DFT results

Crystal  Symmetry  Functional  Remark  Result
NiP2Se6  C2  HSE06 with spin–orbit coupling  -  undoped Seebeck coefficient (third, 300 K) -764 μV/K; undoped Seebeck coefficient (third, 600 K) -502 μV/K; undoped Seebeck coefficient (third, 900 K) -366 μV/K
Al2Ba3P4  C2/c  r²SCAN with spin–orbit coupling  -  undoped Seebeck coefficient (best conducting, 900 K) 306 μV/K; undoped Seebeck coefficient (second, 900 K) -573 μV/K; undoped Seebeck coefficient (third, 900 K) -329 μV/K
BiMgCa2N  P4/mmm  HSE06 with spin–orbit coupling  -  undoped Seebeck coefficient (300 K) 23 μV/K; undoped Seebeck coefficient (600 K) 13 μV/K; undoped Seebeck coefficient (900 K) 5 μV/K
C2H6Ag2N12  C2/c  HSE06 with spin–orbit coupling  The electrons are so heavy that they may hop rather than move in bands, which the calculation assumes  undoped Seebeck coefficient (900 K) 775 μV/K
SnLaBa2S5  Cmc21  HSE06 with spin–orbit coupling  -  undoped Seebeck coefficient (a, 300 K) 4 μV/K; undoped Seebeck coefficient (a, 600 K) 2 μV/K; undoped Seebeck coefficient (a, 900 K) 3 μV/K; undoped Seebeck coefficient (b, 300 K) -23 μV/K; undoped Seebeck coefficient (b, 600 K) -62 μV/K; undoped Seebeck coefficient (b, 900 K) -178 μV/K
Sn4TeSe2S  P2/m  r²SCAN with spin–orbit coupling  The undoped crystal's own electrons and holes change the coefficient by 10 μV/K or more up to 10¹⁹ per cm³ at 300 K, up to 10²⁰ at 600 K and up to 10²⁰ at 900 K, and the second set's often at heavier doping and lower temperature too. Those values, of which some even have their sign reversed, hang on the overlap, and on giving electrons and holes the same relaxation time. r2SCAN can close a real gap. HSE06 gives these bands no gap  undoped Seebeck coefficient (best conducting, 300 K) -49 μV/K; undoped Seebeck coefficient (best conducting, 600 K) -24 μV/K; undoped Seebeck coefficient (best conducting, 900 K) 17 μV/K; undoped Seebeck coefficient (second, 300 K) -51 μV/K; undoped Seebeck coefficient (second, 600 K) -25 μV/K; undoped Seebeck coefficient (second, 900 K) 18 μV/K
La3TiAs5  P63/mcm  r²SCAN with spin–orbit coupling  The undoped crystal's own electrons and holes change the coefficient by 10 μV/K or more up to 10²¹ per cm³ at 300 K, up to 10²¹ at 600 K and up to 10²¹ at 900 K, and the second set's often at heavier doping and lower temperature too. Those values hang on the overlap, and on giving electrons and holes the same relaxation time. r2SCAN can close a real gap. HSE06 gives these bands no gap  undoped Seebeck coefficient (a, 300 K) 29 μV/K; undoped Seebeck coefficient (a, 600 K) 49 μV/K; undoped Seebeck coefficient (a, 900 K) 56 μV/K; undoped Seebeck coefficient (c, 300 K) 11 μV/K; undoped Seebeck coefficient (c, 600 K) 16 μV/K; undoped Seebeck coefficient (c, 900 K) 20 μV/K
ordered Mg0.125Zn0.875O  Cm  r²SCAN with spin–orbit coupling  -  undoped Seebeck coefficient (900 K) -688 μV/K
SnZnLa2S5  Cmc21  r²SCAN with spin–orbit coupling  The undoped crystal's own electrons and holes change the coefficient by 10 μV/K or more up to 10¹⁹ per cm³ at 900 K, and the second set's often at heavier doping and lower temperature too. Those values hang on the gap, and on giving electrons and holes the same relaxation time. r2SCAN usually makes a gap too narrow. HSE06 gives these bands a gap of 1.09 eV  undoped Seebeck coefficient (a, 600 K) -272 μV/K; undoped Seebeck coefficient (a, 900 K) -267 μV/K; undoped Seebeck coefficient (b, 600 K) 222 μV/K; undoped Seebeck coefficient (b, 900 K) 214 μV/K; undoped Seebeck coefficient (c, 600 K) 99 μV/K; undoped Seebeck coefficient (c, 900 K) 15 μV/K
LaTe2  Pma2  r²SCAN with spin–orbit coupling  The undoped crystal's own electrons and holes change the coefficient by 10 μV/K or more up to 10²⁰ per cm³ at 300 K, up to 10²⁰ at 600 K and up to 10²⁰ at 900 K, and the second set's often at heavier doping and lower temperature too. Those values hang on the overlap, and on giving electrons and holes the same relaxation time. r2SCAN can close a real gap. HSE06 gives these bands no gap  undoped Seebeck coefficient (a, 300 K) 97 μV/K; undoped Seebeck coefficient (a, 600 K) 102 μV/K; undoped Seebeck coefficient (a, 900 K) 100 μV/K; undoped Seebeck coefficient (b, 300 K) 55 μV/K; undoped Seebeck coefficient (b, 600 K) 43 μV/K; undoped Seebeck coefficient (b, 900 K) 39 μV/K
Cs2Te2  Pbam  HSE06 with spin–orbit coupling  -  undoped Seebeck coefficient (a, 900 K) -436 μV/K; undoped Seebeck coefficient (b, 900 K) -797 μV/K; undoped Seebeck coefficient (c, 900 K) 636 μV/K
BiGeTe3  C2/m  HSE06 with spin–orbit coupling  -  undoped Seebeck coefficient (300 K) -4 μV/K; undoped Seebeck coefficient (600 K) -32 μV/K; undoped Seebeck coefficient (900 K) -41 μV/K